Computed values

B2 AuMg by DFT-PBEsol -> B0 94 GPa
Sn2Si (tin silicide) (I4_1/amd) by DFT-PBEsol -> B0 66 GPa
B2 NiGa (Pm-3m) by DFT-PBEsol -> B0 176 GPa
Rb2O6IBr (R3m) by DFT (LDA) -> B0 35 GPa